Simulation summary

Formula  Symmetry  System  Functional  Calculated smallest valence-to-conduction band gap at the same k-point [eV]
VIrGe  No. 216  in the unit cell of VCoGe  r2SCAN  1.365
CsRbK2Se2  P4mm  -  OFR2  2.184